Calculated properties

At the r2SCAN ΔSCF on r2SCAN+rVV10 geometries level, a surface Hf atom (bonded to 4 O and 2 F, and to Cl of the adsorbate; 1.0 Å below the adsorbate-free surface's top heavy atom) beside intact adsorbed ZrCl4 on fluorinated monoclinic HfO2(001), with 7.6 bridging F per nm² (coverage 0.95 per nm²) (remark: its lab check passed, but had no case like this; one of several forms of this termination; the surface is metastable, as it has a lower form; less sure for a transition metal in a compound) shows a XPS chemical shift of Hf 4f7/2 from the substrate component of 0.05 eV, a Hf 4f7/2 CLS in the initial-state approximation, relative to the substrate peak of -0.15 eV and a core-hole screening contribution to the Hf 4f7/2 BE shift relative to the substrate signal of 0.20 eV.